With r²SCAN, we obtain for Ti4SnC3 [P6_3/mmc] a net magnetic moment of 0.00 μB/atom.

With r2SCAN+rVV10, we obtain for Al4V2O9 [P-3c1] a net magnetic moment of 0.13 μB/atom.

Calculations on ZrTi2PdO [I4/mcm] with r²SCAN yield a net magnetic moment of 0.00 μB/atom.

With r²SCAN, we obtain for Y5Ir4Ge10 [P4/mbm] a net magnetic moment of 0.00 μB/atom.

With r2SCAN+rVV10, we obtain for K5Te3 [I4/m] a net magnetic moment of 0.00 μB/atom.

With rev-vdW-DF2, we obtain for GeAsSe [C2/m] a net magnetic moment of 0.00 μB/atom.

Calculations on Ba2SiTe4 [P2_1/m] with r²SCAN yield a net magnetic moment of 0.00 μB/atom.

Calculations on Sc2Ni [Fd-3m] with r²SCAN yield a net magnetic moment of 0.00 μB/atom.

Calculations on V2As24O41 [P222] with r²SCAN yield a net magnetic moment of 0.00 μB/atom.

With r²SCAN, we obtain for CuInW2O8 [C2/c] a net magnetic moment of 0.00 μB/atom.

With r2SCAN+rVV10, we obtain for BaAg2SnS4 [I222] a net magnetic moment of 0.00 μB/atom.

Calculations on Sc5Rh3 [P6_3/mcm] with r²SCAN (remark: the magnetic order is undecided) yield a net magnetic moment of 0.00 μB/atom.

With r²SCAN, we obtain for K2La2Ti3O10 [I4/mmm] a net magnetic moment of 0.00 μB/atom.

Calculations on CaCdGe2As4 [I-4] with r²SCAN yield a net magnetic moment of 0.00 μB/atom.

Calculations on MgCd3S4 [P-43m] with HSE yield a net magnetic moment of 0.00 μB/atom.

With HSE, we obtain for CsGaPH [P3m1] a net magnetic moment of 0.00 μB/atom.

With HSEsol, we obtain for BeTe [F-43m] a net magnetic moment of 0.00 μB/atom.

With r²SCAN, we obtain for Y2ScN3 [C2/m] a net magnetic moment of 0.00 μB/atom.

With r²SCAN, we obtain for Sr2Cu3O5 [Cmmm] a net magnetic moment of 0.00 μB/atom.

With optB86b-vdW, we obtain for La3Nb2N6 [I4/mmm] a net magnetic moment of 0.00 μB/atom.

With r2SCAN+rVV10, we obtain for Cu2ZnGeTe2S2 [P1] a net magnetic moment of 0.00 μB/atom.

Calculations on Ge3Te4 [C2/m] with r²SCAN yield a net magnetic moment of 0.00 μB/atom.

Calculations on TaMo2 [I4/mmm] with r²SCAN yield a net magnetic moment of 0.00 μB/atom.

Calculations on Li2BaGeSe4 [I-42m] with r²SCAN yield a net magnetic moment of 0.00 μB/atom.